Calculated properties

HSE06 run on magnesium aluminum oxide spinel (space group No. 227), copper-for-magnesium substitution (remark: this method missed its lab check on levels) finished: zero-phonon line (ZPL) for hole capture at q = -1 = 4.11 eV, d_FC (hole capture, initial charge state -1) = 1.04 eV, avg. phonon energy (h⁺ capture at q = -1) = 88 meV, S (Huang–Rhys, lower bound) for h⁺ capture at q = -1 = 11.9, classical nonradiative hole-trapping barrier (defect charge -1 before capture) = 2.25 eV, emission peak energy for radiative hole capture in charge state -1 = 3.07 eV
r²SCAN+rVV10//rev-vdW-DF2 run on elementary step CH3CH* + * → CH3C* + H* on Al3Ta(110) with Al termination (remark: the same calculation in rev-vdW-DF2 missed its lab check) finished: transition-state energy relative to the adsorbed reactant = 0.88 eV
r²SCAN with HSE06 band edges run on t-zirconium oxide, palladium-for-zirconium substitution, optimal growth conditions for doping, Pd at -0.08 eV and Zr at -8.96 eV on a chemical-potential scale where the pure elements are 0 (remark: an unsure finite-size correction; not checked against measurements) finished: E_form at the VBM (q = +6) = -3.92 eV
r²SCAN+rVV10 run on TiO2 (amorphous), reaction Ti-O + H2O → Ti-OH + H-O of one molecule with one Ti-O bond, single typical site: bond length 1.77 Å, Ti under attack with 6 O neighbors, departing O with 2 Ti neighbors and a bond angle of 155° (remark: a learned potential made the glass; other bonds change too; rough, as the saddle's unstable mode wasn't resolved; the attacked bond doesn't fully break) finished: zero-point vibrational energy (ZPVE) correction to the saddle-point energy relative to the free molecule and the gas-free glass = 0.09 eV